Simulation summary

formula, symmetry, system, theory, energy released on H2S uptake [eV per molecule], first-step H2S uptake by mass [%]
NiAs-type PtSn, -, species: H2S, r²SCAN, 0.49, 10.9
FeNiSi4, P4/mmm, species: H2S, r²SCAN, 0.84, 22.5